InMg4Ca4Ba [P4/m] by DFT-PBE → ΔH_f -0.16 eV atom⁻¹
EuMgF4 [Cmcm] by DFT (r2SCAN) → ΔH_f -3.91 eV atom⁻¹